Calculated properties

According to r2SCAN meta-GGA, Ba2CN2Br2 (C2/m, No. 12) (-1.5% biaxial strain in the (001) plane, other dimensions held) has a wavenumber of the lowest-lying optical phonon at the Brillouin zone centre (negative if imaginary) of 61.37 cm-1, an average high-frequency dielectric constant of 3.238 and an isotropically averaged refractive index n(λ → ∞) of 1.800. According to r2SCAN meta-GGA, Mg3Zn3S5Se (P3m1, No. 156) has a wavenumber of the lowest-lying optical phonon at the Brillouin zone centre (negative if imaginary) of 35.57 cm-1, an orientation-averaged phonon thermal conductivity at room temperature of 12.01 W m⁻¹ K⁻¹, a κph(300 K) perpendicular to the c axis of 14.49 W m⁻¹ K⁻¹ and a lattice thermal conductivity (κxx + κyy + κzz)/3 at room temperature with one isotope per element of 12.55 W m⁻¹ K⁻¹. According to HSE06+D3(BJ), ZrSn2S4Se2 (Cm) has a wavenumber of the lowest-lying optical phonon at the Brillouin zone centre (negative if imaginary) of 41.01 cm-1. At the r2SCAN meta-GGA level, GaAlB2As4 (Cm) (on the lattice of GaAlB2P4) shows a wavenumber of the lowest-lying optical phonon at the Brillouin zone centre (negative if imaginary) of 56.63 cm-1. According to GFN1-xTB (tight binding), CV2 (P-3m1, No. 164) (+2.4% uniaxial strain along [11-20]) has a wavenumber of the lowest-lying optical phonon at the Brillouin zone centre (negative if imaginary) of 144.8 cm-1. At the HISS+SOC level, MgAu2Sn (Fm-3m, No. 225) shows a wavenumber of the lowest-lying optical phonon at the Brillouin zone centre (negative if imaginary) of 54.63 cm-1. At the r2SCAN meta-GGA level, Mo3B4 (Immm, No. 71) shows a wavenumber of the lowest-lying optical phonon at the Brillouin zone centre (negative if imaginary) of 86.91 cm-1. At the HISS level, MoZnAl2 (I-4m2) shows a wavenumber of the lowest-lying optical phonon at the Brillouin zone centre (negative if imaginary) of 167.1 cm-1. According to r2SCAN meta-GGA, K2Li2PtO4 (C2/m, No. 12) has a wavenumber of the lowest-lying optical phonon at the Brillouin zone centre (negative if imaginary) of 90.96 cm-1. According to r2SCAN meta-GGA, MoN (P63/mmc) (-1.2% biaxial strain in the (11-20) plane) has a wavenumber of the lowest-lying optical phonon at the Brillouin zone centre (negative if imaginary) of 117.1 cm-1. According to DFT (PBEsol), Ba2MgS2Br2 (I4/mmm, No. 139) (+2% biaxial strain in the (100) plane, other dimensions held) has a wavenumber of the lowest-lying optical phonon at the Brillouin zone centre (negative if imaginary) of 39.13 cm-1, an average high-frequency dielectric constant of 4.360 and an isotropically averaged refractive index n(λ → ∞) of 2.088. At the GFN1-xTB (tight binding) level, GeSi3 (I-42d, No. 122) (+1.5% uniaxial strain along [100]) shows a wavenumber of the lowest-lying optical phonon at the Brillouin zone centre (negative if imaginary) of 94.82 cm-1.